{"formula": "In2TlK3I6", "sg": "Cm, no. 8", "xc": "MS2", "remark": "doubtful: it includes the strain energy of another functional's geometry", "formation enthalpy [eV per atom]": -1.1}
{"formula": "Fe4V", "sg": "I4/mmm, no. 139", "xc": "r2SCAN meta-GGA", "remark": "doubtful", "formation enthalpy [eV per atom]": -0.1}
{"formula": "ZnCd3Te3S", "sg": "Cm", "xc": "DFT (PBEsol)", "formation enthalpy [eV per atom]": -0.4}
{"formula": "Au3NaK2C6", "sg": "C2/m, no. 12", "xc": "r2SCAN meta-GGA", "formation enthalpy [eV per atom]": 0.1}
{"formula": "HfCdNa2Se2Te2", "sg": "Fmm2, no. 42", "xc": "MACE-MPA-0 (machine-learned potential)", "formation enthalpy [eV per atom]": -0.9}
{"formula": "lithium borocarbide", "sg": "P-6m2, no. 187", "xc": "PBEsol+D3(BJ)", "formation enthalpy [eV per atom]": -0.4}
{"formula": "TaScBa2O6", "sg": "C2/m, no. 12", "xc": "HSE06 hybrid DFT", "formation enthalpy [eV per atom]": -3.4}
{"formula": "Sc4AsP2Te", "sg": "Cmmm, no. 65", "xc": "HSE06 hybrid DFT", "formation enthalpy [eV per atom]": -1.6}